Simulation summary

Compound & System & Functional & Remark & Result \\
\hline
dissociative electron capture by Al(CF3)Cl2 in the gas phase giving AlCl2 + CF3⁻ & - & B2GP-PLYP-D3(BJ)//ωB97X-D3(BJ) & not checked against measurements & thermochemical threshold at 0 K 1.53 eV \\
an N vacancy near the interface of Si3N4 on the polar faces of GaN & 1.4 Å into the GaN from interface 1, the Ga face, (0001), of GaN against Si3N4, at a site bonded to 4 Ga, Fermi level at the VBM of GaN, against N2 molecules & hybrid DFT (HSE06) & one site in one model; not checked against measurements & formation energy (q = +3) -0.04 eV; formation energy (q = +2) 0.48 eV; formation energy (q = +1) 0.84 eV; formation energy (q = 0) 3.86 eV; formation energy (q = -1) 7.06 eV \\